* H impurity at the fcc Cu Σ9 (114)[1-10] symmetric tilt GB, interstitial, 3.69 solute atoms per nm²: DFT-r2SCAN (remark: a lower structure may exist) shortest H-Cu distance 1.86 Å, Bader charge of the H solute -0.29 e, expansion normal to the boundary, relative to the clean one 0.08 Å